Calculations on Si diffusion along the Σ5 (001) twist grain boundary in bcc W with RPBE (remark: the same calculation in r2SCAN missed its lab check) yield a segregation energy from its most stable site in bulk W (negative if bound) of -1.46 eV.